First-principles data

Task: estimate the DFT-PBEsol result for a sheet of InSbSe$_3$.
Answer: EA 4.86 eV

Task: estimate the r²SCAN+SOC result for the (100) surface of BaZnO2 (Pnma) (6.0 Å film).
Answer: EA 1.30 eV

Q: What does rev-vdW-DF2 give for a sheet of C2N2H5Cl (Cmc21) (1 layer) (remark: doubtful)?
A: The EA is 2.53 eV.

Task: estimate the PBEsol+D3(BJ) result for a sheet of CdSn$_5$O$_6$ (Pm, No. 6) (2 layers thick) (remark: doubtful).
Answer: EA 3.46 eV